Calculated properties

compound  system  method  remark  thermochemical threshold energy at 0 K [eV]
gas-phase ion-pair formation e⁻ + Ge(allyl)Cl3 → Ge(allyl)Cl2⁺ + Cl⁻ + e⁻  -  ωB97M-V//ωB97X-D3(BJ)  not checked against measurements  7.89
gas-phase dissociative ionization e⁻ + SnCl2(thf) → SnCl(thf)⁺ + Cl + 2 e⁻  thf: tetrahydrofuran  r²SCAN-D4//ωB97X-D3(BJ)  not checked against measurements  10.08
gas-phase ion-pair formation e⁻ + GaH2Me → GaH2⁺ + CH3⁻ + e⁻  -  PBE0-D3(BJ)//ωB97X-D3(BJ)  not checked against measurements  10.24
gas-phase dissociative ionization e⁻ + SiCl(OMe) → SiCl + OCH3⁺ (rearranged) + 2 e⁻  -  PBE0-D3(BJ)//ωB97X-D3(BJ)  not checked against measurements  11.92
gas-phase dissociative electron attachment e⁻ + RuCpH(CO) → RuH(CO) + Cp⁻  -  ωB97M-V//ωB97X-D3(BJ)  not checked against measurements  1.97
the gas-phase dissociative electron attachment e⁻ + ZrCp2Cl → ZrCp2 + Cl⁻  -  PBE0-D3(BJ)//ωB97X-D3(BJ)  not checked against measurements  1.64
gas-phase dissociative ionization e⁻ + ZrCp(NH2)2 → Zr(NH2)2 + Cp⁺ + 2 e⁻  -  ωB97M-V//ωB97X-D3(BJ)  not checked against measurements; a ground state's spin is unsure; spin-contaminated  12.92
the gas-phase ion-pair formation e⁻ + Zn(OH)(Me-amd) → Zn(Me-amd)⁺ + OH⁻ + e⁻  Me-amd: N,N'-dimethylacetamidinato  PBE0-D3(BJ)//ωB97X-D3(BJ)  not checked against measurements  9.09
the gas-phase ion-pair formation e⁻ + SnBr2I → SnBrI⁺ + Br⁻ + e⁻  -  CCSD(T)//ωB97X-D3(BJ)  not checked against measurements  7.28
ion-pair process e⁻ + RhCl2(NH2) → [RhCl2]⁻ + [NH2]⁺ + e⁻ (gas phase)  -  PBE0-D3(BJ)//ωB97X-D3(BJ)  not checked against measurements; a ground state's spin is unsure  10.00
dissociative attachment process e + SbOBr3 → Br + SbOBr2⁻ in the gas phase  -  PBE0-D3(BJ)//ωB97X-D3(BJ)  not checked against measurements  -1.85
gas-phase dissociative ionization e⁻ + SnMe3(NHMe) → SnMe3⁺ + NHMe + 2 e⁻  -  B2GP-PLYP-D3(BJ)//ωB97X-D3(BJ)  not checked against measurements  9.26